Q: What does one-shot HSE06 on r²SCAN+rVV10 orbitals and geometries give for a freestanding HfO2 membrane with (110) faces and 6 cation layers, derived from the tetragonal P42/nmc polymorph (indexed with a = 3.6 Å, b = 3.6 Å, c = 5.2 Å, coverage of 3 H2O per 26 Å² on each surface) (remark: the same calculation in r2SCAN+rVV10 missed its lab check; the bare film was held to its symmetry)?
A: The energy of adsorption on the initially bare film, per H2O (negative when energetically favoured) is -1.224 eV.